DFT results

According to HISS, Zr2Fe8SiGe3 (space group Amm2) (ferromagnetic (100) planes stacked antiferromagnetically) has a density of states within about 0.4 eV of the Fermi level of 0.315 states/eV per atom, a largest spin moment on one atom of 3.032 μB and an energy relative to the ferromagnetic start of 23.28 meV per Fe atom.